Computed values

| Formula | Case | Functional | Remark | Result |
|---|---|---|---|---|
| a-Si₃N₄ surface bearing 4.3 NH₂ groups and 4.3 NH groups per nm² | reaction [C2H3O2]* + Mo(MeCp)(CO)2(NO) → [C2H3O2]Mo(MeCp)(CO)(NO)* + CO (Mo(MeCp)(CO)2(NO) = dicarbonyl(methylcyclopentadienyl)(nitrosyl)molybdenum) at a full inhibitor layer of acetic acid (bound by AcOH + NH2* → C2H3O2* + NH3; 4.3 per nm²), 1.16 nm² supercell | rev-vdW-DF2//r²SCAN+rVV10 | not checked against measurements; its edge-sharing tetrahedra may be unusually reactive; one patch of a glass that a learned potential made; the slab has a lower form | energy of the adsorbed products relative to the separated reactants 0.81 eV; ΔE_rxn (separated reactants → separated products) 0.92 eV |
| the reaction cyclo[CH(SiCl2)CHCHCHCH]* → cyclo[CH(SiCl)CHCHCHCH]* + Cl* on Si-terminated tetragonal MoSi2(112) | - | r²SCAN+rVV10//rev-vdW-DF2 | not checked against measurements; the surface itself rearranges | ΔE_rxn (species adsorbed separately) -0.05 eV |
| otherwise clean Ge(001)-2×1, strained by −1.5% in its plane | reaction BH2* → BH* + H* (decomposition of an adsorbed fragment; the group's H moves to a surface Ge atom that is three or more bonds from its site, and its B atom bonds to a surface Ge atom that is two bonds from its site) at the two atoms of one dimer (Ge-BH2 and Ge-H), 2.48 nm² cell | RPBE//r²SCAN+rVV10 | not checked against measurements; a state with two lone dangling bonds may have a lower, spin-polarized form; the surface rearranged as it relaxed | energy of reaction 0.84 eV |
| CH₂CH_ad → C₂H₂_ad + H_ad on Al-terminated γ-TiAl (110) | - | rev-vdW-DF2 | not checked against measurements | ΔE_rxn (species adsorbed separately) -0.62 eV |
| reaction MoH(Cp)* → Mo(Cp)* + H* on Mo/N-terminated β-Mo2N(001) | - | r²SCAN+rVV10//rev-vdW-DF2 | this method puts whole depositions too far uphill | ΔE_rxn (species adsorbed separately) 0.37 eV |
| methylated a-SiO₂ (SiOCH model) with 2.8 Si-CH₃ and 1.4 OH per nm² | reaction O-H* + HfCp2Me2 → O-Hf(C5H5)Me2* + CpH (HfCp2Me2 = bis(cyclopentadienyl)dimethylhafnium), 1.45 nm² supercell | rev-vdW-DF2//r²SCAN+rVV10 | not checked against measurements; one patch of a glass that a learned potential made; the slab may have a lower form | energy of the adsorbed products relative to the separated reactants -0.80 eV; ΔE_rxn (separated reactants → separated products) -0.40 eV; energy required to desorb the gaseous product 0.39 eV |
| CH₃N(C)CH₂CH(CH₂)O* → CH₃N(C)CH₂CHCH₂* + O* on Ni(111) | - | r²SCAN+rVV10//rev-vdW-DF2 | not checked against measurements | ΔE_rxn (species adsorbed separately) -0.61 eV |
| otherwise hydrogen-terminated Si(110) surface | reaction Br* + H* → HBr(g) (recombinative desorption) at two bonded surface atoms (Si-Br and Ge-H), 1.25 nm² surface cell | rev-vdW-DF2//r²SCAN+rVV10 | not checked against measurements | ΔE_rxn (separated products) 2.40 eV; pre-desorption reaction energy (to adsorbed products) 2.09 eV; energy of desorption of the gaseous product 0.31 eV |
| Si(100)-(2×1) slab fully F-capped at the dimers, one F per dimer atom | etch step (*Si)2(*SiF)GeF + F2(g) → (*Si)2GeF2 + *SiF2 (F2 breaking the Ge-Si dimer bond; Ge in place of the reacting Si atom), 1.18 nm² surface cell | HSE06-D3(BJ)//r²SCAN+rVV10 | not checked against measurements | product energy with respect to the separated reactants -7.36 eV |
| Si₂₇C₁₈O₄₅H₅₄ model of organosilicate glass (SiCOH) with a methyl-to-silicon ratio of 2:3 | reaction Si-CH3 + HCl → Si-Cl + CH4 of one molecule with one Si-CH3 bond, representative scissile bond of 1.84 Å, attacked Si center bearing 3 O and 1 C, departing C bearing 3 H and 1 Si, angled 107°, 112° and 113° from that bond | r²SCAN on r²SCAN+rVV10 geometries | the same calculation in r2SCAN+rVV10 missed its lab check on reaction energies; the glass is a bond-switching model | reaction energy E_rxn (w.r.t. the isolated molecule and bare glass, by-product outgassed, negative if downhill) -1.06 eV |
| hydroxylated m-ZrO₂(1̄11) with 4.5 × 10¹⁴ bridging OH/cm² | reaction [C4H10O3P]H* + Hf(NMe2)4 → [C4H10O3P]Hf(NMe2)3* + HNMe2 (Hf(NMe2)4 = tetrakis(dimethylamido)hafnium) at a full inhibitor layer of butylphosphonic acid (bound by BuPO3H2 + OH* → PC4H10O3* + H2O; 4.5 per nm²), 1.33 nm² supercell | r²SCAN+rVV10 | not checked against measurements; a product has no bond to the surface, and might desorb; other bonds change too; the reference layer relaxed to a lower form; the separated products may be too high | ΔE_rxn (separated reactants → separated products) -0.84 eV |
| reaction Ir(MeCp)(chd)* → Ir(chd)* + (MeCp)* on Ir(211) | chd: 1,3-cyclohexadiene | r²SCAN+rVV10//rev-vdW-DF2 | this method puts whole depositions too far uphill | ΔE_rxn (species adsorbed separately) -1.47 eV |
| a-Al₂O₃ with an OH site density of 7.2 sites/nm² | reaction O-H* + HBpin → O-B(pin)* + H2 (HBpin = pinacolborane), 1.11 nm² supercell | optB88-vdW//r²SCAN+rVV10 | not checked against measurements; one patch of a glass that a learned potential made; other bonds change too; the slab has a lower form | energy of the adsorbed products relative to the separated reactants -1.87 eV; ΔE_rxn (separated reactants → separated products) -1.75 eV; energy required to desorb the gaseous product 0.12 eV |
| the reaction acac* → CH3C(O)CHC(CH2)O* + H* on Si-terminated MnP-type RhSi(011) (axes b < a < c) | acac: acetylacetonate | r²SCAN+rVV10//rev-vdW-DF2 | not checked against measurements | ΔE_rxn (species adsorbed separately) -0.25 eV |
| the reaction cyclo[C(C(C)(CH3))CHCHC(CH2)CHCH]* + O* → cyclo[C(C(C)(CH3))CHCC(CH2)CHCH]* + OH* on Ru(0001) | - | r²SCAN+rVV10//rev-vdW-DF2 | not checked against measurements | ΔE_rxn (species adsorbed separately) 1.07 eV |
| the reaction Rh(CH2CHCH2)(CO)2* + O* → Rh(CH2CHCH)(CO)2* + OH* on Rh(211) | - | RPBE//rev-vdW-DF2 | this method puts whole depositions too far uphill | ΔE_rxn (species adsorbed separately) -0.19 eV |